Computed values

When the strontium bismuth oxide Sr₂BiO₂ [No. 139] is calculated with DFT (PBEsol), the lowest optical phonon frequency at Γ (imaginary shown as negative) is 22.56 cm⁻¹.
When Mg2PbS3 [P-3m1] is calculated with TASK, the effective mass of electrons is 0.46 m₀.